Calculated properties

Interstitial Mo in 4H-SiC [P63mc] (4H polytype, neutral) was studied in HSE06 (remark: from a small supercell, whose images affect the defect strongly), where its distance between Mo and its 3 nearest Si neighbours equals 2.18 Å, its Mo–Si stretching force constant for the 3 nearest Si neighbors equals 18.4 eV/Å², its distance between Mo and its 3 nearest C neighbours equals 2.19 Å, its Mo–C stretching force constant for the 3 nearest C neighbors equals 15.0 eV/Å², its distance from Mo to each of its 4th through 6th closest C neighbors equals 2.30 Å and its Mo–C stretching force constant for the 4th to 6th nearest C atoms equals 7.6 eV/Å².

The band of the symmetric Si-H stretch of SiH3 bonded to Si (one mode per cell) at the reacting site after the step Si2H6(g) → SiH3* + SiH3* (at neighbouring atoms of two dimers in one row (bare Si and bare Ge)) on otherwise hydrogen-saturated 2×1 silicon (001) surface (2.4 nm² cell) was studied in rev-vdW-DF2 (remark: the product may have lower forms), where its harmonic vibrational frequency equals 2119 cm-1.